Al3GaS4I4 in Cm; DD-PBE0; computed band gap: 2.76 eV
ZnKP, film with its surfaces parallel to the (11-20) planes, about 10 Å thick, orientation given in the ordered crystal's axes, with rubidium in place of the outermost potassium; HISS; computed band gap: 2.03 eV
AuHfN, film with its surfaces parallel to the (010) planes, about 10 Å thick, orientation given in the ordered crystal's axes, with mercury in place of the outermost gold; HSE06; computed band gap: 0.00 eV
AgCu4 in P4/mmm, (110) surface, 7.6 Å film; HSE06; computed band gap: 0.00 eV
La2HfZrPt2 in Ibam, (001) surface, 4.7 Å film; r2SCAN; computed band gap: 0.00 eV
Ni3Ca2O8 in C2/m, (110) face, 10.0-Å-thick slab; HSEsol; computed band gap: 1.96 eV
AlZn2Ba2 in C2/m, (010) face, 4.9-Å-thick slab; r2SCAN; computed band gap: 0.00 eV
Ag2PdY3 in P-3m1, (11-20) face, 7.5-Å-thick slab; HSEsol; computed band gap: 0.00 eV
ordered Mg0.25Hg0.75Se0.25Te0.75 in R3m, (11-20) face, 4.5-Å-thick slab; WC; computed band gap: 1.85 eV
VHfNbC3 in P3m1, (11-20) surface, 6.2 Å film; HSE12s; computed band gap: 0.00 eV
Cu2YLaO4 in P-3m1, (11-20) face, 5.5-Å-thick slab; PBEsol; computed band gap: 1.68 eV
Ba4SSe3 in R-3m, (11-20) surface, 4.6 Å film; PBEsol; computed band gap: 2.54 eV